{"compound": "Rb2CaBrClI2", "space_group": "Immm", "method": "SevenNet-0 (machine-learned potential)", "mean atomic volume [Å3/atom]": 41.4}